DFT results

- thorium platinum silicide (ThPtSi) (#109): r²SCAN K0 148 GPa
- T2-Al2C2Mg (#164): r2SCAN+rVV10 K0 145 GPa
- praseodymium beryllium silicide (PrBe2Si2) (#139): PBE K0 94 GPa
- lithium indium selenide (LiIn5Se8) (#111): r²SCAN K0 28 GPa
- Li6Mg4O7 (R-3m): r²SCAN K0 122 GPa
- B2S2V3 (#164): PBE K0 204 GPa
- VWB3 (Cmcm): PBE K0 308 GPa
- BC2N (#160): r²SCAN K0 408 GPa [measured: BC2N (cubic): bulk modulus 282 GPa (298 K, extrapolated to zero pressure, X-ray diffraction compression)]
- V-Mo compound VMo3 (#123): r²SCAN K0 257 GPa
- barium hexafluorotitanate (#166): r2SCAN+rVV10 K0 64 GPa
- Fe4P3Si (#6): r²SCAN K0 179 GPa
- rhenium osmium nitride (Re3OsN) (#187): r²SCAN K0 419 GPa
- potassium gadolinium telluride (KGdTe2) (#166): r²SCAN K0 29 GPa
- silicon (#92), no spin: r²SCAN K0 93 GPa [measured: Si (Fd-3m): bulk modulus 100 GPa (single crystal, 298 K, from single-crystal elastic constants)]
- Nd-Co-Ni-Ga compound Nd3CoNi2Ga3 (#174): PBE K0 82 GPa
- L21 Fe2SiV: PBE K0 231 GPa
- neodymium nickel boride (NdNi4B) (#191): PBE K0 150 GPa
- thallium scandium oxide (TlScO2) (#166), no spin: r2SCAN+rVV10 K0 117 GPa
- sodium calcium arsenide (NaCaAs) (#62): r2SCAN+rVV10 K0 29 GPa
- A15 vanadium-gallium, no spin: PBE K0 170 GPa
- beryllium boride (Be2B3) (#166): PBE K0 187 GPa
- barium copper tantalum oxide (Ba2CuTa3O10) (#123): r2SCAN+rVV10 K0 152 GPa
- scandium tin boride (Sc2SnB2) (#187), no spin: PBE K0 115 GPa
- AlFeO8P2 (#5): r²SCAN K0 10 GPa